{"formula": "gas-phase reaction Ni(CO)3(OH2) → Ni(CO)2(OH2) + CO", "xc": "PBE0-D3(BJ)", "Ni-L bond length in the reactant (L = leaving ligand, bound through C) [Å]": 1.781, "Σ(Wiberg-Mayer bond orders) to the leaving ligand": 0.71, "relaxed stretching force constant of the bond being broken [N/m]": 236, "QTAIM charge of the leaving ligand in the reactant [e]": -0.18, "electronic dissociation energy to unrelaxed fragments [kJ mol⁻¹]": 178}
{"formula": "gas-phase reaction Ni(CO)3(N2) → Ni(CO)2(N2) + CO", "xc": "PBE0-D3(BJ)", "Ni-L bond length in the reactant (L = leaving ligand, bound through C) [Å]": 1.797, "Σ(Wiberg-Mayer bond orders) to the leaving ligand": 0.65, "relaxed stretching force constant of the bond being broken [N/m]": 226, "QTAIM charge of the leaving ligand in the reactant [e]": -0.14, "electronic dissociation energy to unrelaxed fragments [kJ mol⁻¹]": 168}